the interface of In₀.₈₇₅Al₀.₁₂₅As with GaSb, strained to GaSb (001) was studied in HSE06 with spin–orbit coupling, where its electron barrier from the first layer into the second equals 0.726 eV, its hole barrier from the first layer into the second equals -0.585 eV, its calculated first layer's gap equals 0.448 eV and its calculated second layer's gap equals 0.589 eV. Within r2SCAN+rVV10, TiAl(001) (P4/mmm)/GaN(100) (F4̄3m) is found to have a shortest distance across of 1.96 Å and an interface dipole of -2.59 eV. a vertical LaOI/HgI₂ heterostructure of monolayers was studied in r2SCAN+rVV10, where its binding energy equals 8.18 meV/Å², its spacing equals 3.78 Å and its interface dipole equals -0.0399 eV. the 1L-MoTe₂/Pt(110) interface was studied in r2SCAN+rVV10 with HSE06 band edges (remark: this method failed a lab check: a barrier's change between two contacts, against spectra), where its electron barrier equals 0.820 eV and its hole barrier equals 0.555 eV.